First-principles data

| Crystal | Symmetry | Theory | Mean atomic volume [Å^3/atom] |
|---|---|---|---|
| Ru2Ga5Ge (ruthenium gallium germanide) | Pnnm, No. 58 | DFT (PBEsol) | 17.3 |